SnNi3 (I4/mmm) | PBEsol+DMFT | largest long-lived d-shell local moment in the paramagnetic state 0.151 Bohr magnetons | maximum instantaneous local moment of a d shell 0.986 Bohr magnetons | m*/m_band 1.552
monoclinic FeSbO₄ (C2, no. 5) | mBEEF | calculated electronic band gap 2.27 eV
tetragonal Ti₅Cu₄Al (P4/mmm, no. 123) | BLYP (remark: doubtful: it includes the strain energy of another functional's geometry) | formation enthalpy -0.12 eV per atom
monoclinic ordered BiSbTe₁.₅S₁.₅ (Pm, no. 6) | r²SCAN+rVV10 | calculated electronic band gap 0.23 eV